At the r2SCAN level, Cs2TeO3 [P-3] shows a magnetization M of 0.00 μB per atom.
At the r2SCAN level, cubic Laves phase LaIr₂ shows a magnetization M of 0.00 μB per atom.
According to r²SCAN+rVV10, triclinic Cs₂CrP₂ [P1̄] has a magnetization M of 0.00 μB per atom.
According to r²SCAN+U, orthorhombic Al₂VO₄(PO₄) [P2₁2₁2] has a magnetization M of 0.00 μB per atom.
According to HSE06, tetragonal SrCuF₄ [I4/mcm] has a magnetization M of 0.00 μB per atom.
According to HSE06, antifluorite K2ReCl6 [Fm-3m] has a magnetization M of 0.00 μB per atom.
According to r2SCAN, orthorhombic CrGeVAsO₈ [Imm2] has a magnetization M of 0.00 μB per atom.
According to r2SCAN, Li2MgMn3N3 [P21/m] has a magnetization M of 0.00 μB per atom.
At the PBEsol level, rhombohedral Li₄YbAs₂ [R3̄m] (remark: the magnetic order is undecided) shows a magnetization M of 0.01 μB per atom.
According to r²SCAN+D3, (N2S3)(AsF6)2 [P1] has a magnetization M of 0.00 μB per atom.
At the r2SCAN level, monoclinic LiTlGeCl₄ [Cc] shows a magnetization M of 0.00 μB per atom.
At the PBE level, monoclinic LiCoAsO₄ [Pc] shows a magnetization M of 0.00 μB per atom.